Computed values

compound & symmetry & functional & bulk modulus B [GPa] \\
\hline
AlInGa2O6 & R3 & r²SCAN & 218 \\
ZrPI & P3m1 & PBE+D3(BJ) & 33 \\
Cd2SrBaNa4Sb4 & Pm & GGA-PBEsol & 31 \\
HfZrCN & I-4m2 & PET-OMAD-S (machine-learned potential) & 236 \\
Zn6SSe5 & Cm & GGA-PBE & 59 \\
SnGeSeTe & R3m & GGA-PBEsol & 45 \\
CaZrTe3 & Pnma & PET-MAD-S 1.6 (machine-learned potential) & 44 \\
CoPtOSe & R3m & PET-OMAD-S (machine-learned potential) & 165 \\